GaIr$_4$La (P6/mmm) by r2SCAN meta-GGA -> heat of formation -0.57 eV/atom
CrMnRh4Al2 (P4/mmm) by r2SCAN meta-GGA -> heat of formation -0.76 eV/atom